With r²SCAN+rVV10, we obtain for a Sn atom (in C6H18N3Sn; bonded to 3 N, and to 2 Cu of the surface) of reacted Sn(NMe2)4 (split into C6H18N3Sn (on Cu) and C2H6N (on Cu)) on bare Cu(100) surface (coverage 0.99 per nm²) (remark: other products may be lower) a length of the shortest tin–nitrogen bond of 2.06 Å, a maximum Sn–N bond length of 2.20 Å, a distance from Sn to the nearest surface Cu atom of 2.61 Å, a longest Sn–Cu bond length to the surface of 2.66 Å and a perpendicular height above the outermost heavy atom of the adsorbate-free substrate of 2.2 Å.